First-principles data

BuOH adsorbed on β-Si3N4(0001) with 6.0 F and 6.0 NH per nm², molecularly adsorbed at 0.67 per nm²
functional: RPBE-D3//r2SCAN+rVV10
remark: not checked against measurements
adsorbate binding energy E_b (more negative = stronger binding): -0.58 eV

HNMe2 adsorbed on Ru(0001), with a full layer of H in fcc hollows, molecularly adsorbed at 0.99 per nm²
functional: r2SCAN+rVV10
shortest N-Ru bond length between adsorbate and surface: 2.61 Å
largest change in d(C–N) from the free to the adsorbed molecule: 0.010 Å